Simulation summary

compound	case	theory	remark	shortest adsorbate–surface Ru–Ta distance [Å]
Ru(EtCp)2 adsorbed on bare θ-TaN(0001), ending in Ta	coverage 1.12 per nm², intact	vdW-DF2	partly dissociated, with a bond stretched by over 18%; the surface is metastable, as it has a lower form; at best metastable, as a reacted form is lower in r2SCAN+rVV10	2.59